- InGaZnO4 quenched into the amorphous state at 3 K ps⁻¹, defects: none: LAK ΔSCF on r²SCAN geometries (remark: such values missed their lab check; a learned potential made the glass) change in the mean binding-energy difference O 1s less Ga 2p (relative to crystalline β-Ga2O3, mean over 7 quenched samples) -0.23 eV, change in the mean binding-energy difference O 1s less Ga 2p (relative to crystalline β-Ga2O3, lowest of 7 quenched samples) -0.29 eV, change in the mean binding-energy difference O 1s less Ga 2p (relative to crystalline β-Ga2O3, highest of 7 quenched samples) -0.13 eV, 1σ of Δ⟨EB(O 1s) − EB(Ga 2p)⟩ over 7 quenched samples 0.06 eV, change in the mean binding-energy difference O 1s less In 3d (relative to crystalline In2O3, mean over 7 quenched samples) 0.15 eV, change in the mean binding-energy difference O 1s less In 3d (relative to crystalline In2O3, lowest of 7 quenched samples) -0.01 eV
- a-GaZnO (Ga:Zn = 2:1), melt-quench model no. 1, without defects: r²SCAN ΔSCF (remark: such values missed their lab check; a learned potential made the glass) offset of the mean oxygen 1s minus gallium 2p binding-energy difference from the crystalline beta-Ga2O3 value -0.11 eV, change in mean BE(O 1s) − mean BE(Zn 2p) vs. crystalline ZnO -0.08 eV
- amorphous In-Ga-Zn oxide (In:Ga:Zn = 4:1:1), defect-free: HSE06 ΔSCF on r²SCAN geometries (remark: such values missed their lab check; a learned potential made the glass) change in the mean binding-energy difference O 1s less Ga 2p (relative to crystalline β-Ga2O3, mean over 4 quenched samples) -0.41 eV, change in the mean binding-energy difference O 1s less Ga 2p (relative to crystalline β-Ga2O3, lowest of 4 quenched samples) -0.50 eV, change in the mean binding-energy difference O 1s less Ga 2p (relative to crystalline β-Ga2O3, highest of 4 quenched samples) -0.31 eV, 1σ of Δ⟨EB(O 1s) − EB(Ga 2p)⟩ over 4 quenched samples 0.08 eV, change in the mean binding-energy difference O 1s less In 3d (relative to crystalline In2O3, mean over 4 quenched samples) -0.01 eV, change in the mean binding-energy difference O 1s less In 3d (relative to crystalline In2O3, lowest of 4 quenched samples) -0.09 eV
- amorphous InGaZnO_x (In/Ga/Zn molar ratio 1/3/2), defects: none: r²SCAN ΔSCF (remark: such values missed their lab check; a learned potential made the glass) change in the mean binding-energy difference O 1s less Ga 2p (relative to crystalline β-Ga2O3, mean over 6 quenched samples) -0.19 eV, change in the mean binding-energy difference O 1s less Ga 2p (relative to crystalline β-Ga2O3, lowest of 6 quenched samples) -0.27 eV, change in the mean binding-energy difference O 1s less Ga 2p (relative to crystalline β-Ga2O3, highest of 6 quenched samples) -0.10 eV, 1σ of Δ⟨EB(O 1s) − EB(Ga 2p)⟩ over 6 quenched samples 0.07 eV, change in the mean binding-energy difference O 1s less In 3d (relative to crystalline In2O3, mean over 6 quenched samples) 0.23 eV, change in the mean binding-energy difference O 1s less In 3d (relative to crystalline In2O3, lowest of 6 quenched samples) 0.05 eV
- amorphous InGaZnO_x (In/Ga/Zn molar ratio 5/1/3), defects: none: r²SCAN ΔSCF (remark: such values missed their lab check; a learned potential made the glass) change in the mean binding-energy difference O 1s less Ga 2p (relative to crystalline β-Ga2O3, mean over 4 quenched samples) -0.42 eV, change in the mean binding-energy difference O 1s less Ga 2p (relative to crystalline β-Ga2O3, lowest of 4 quenched samples) -0.59 eV, change in the mean binding-energy difference O 1s less Ga 2p (relative to crystalline β-Ga2O3, highest of 4 quenched samples) -0.25 eV, 1σ of Δ⟨EB(O 1s) − EB(Ga 2p)⟩ over 4 quenched samples 0.14 eV, change in the mean binding-energy difference O 1s less In 3d (relative to crystalline In2O3, mean over 4 quenched samples) 0.01 eV, change in the mean binding-energy difference O 1s less In 3d (relative to crystalline In2O3, lowest of 4 quenched samples) -0.05 eV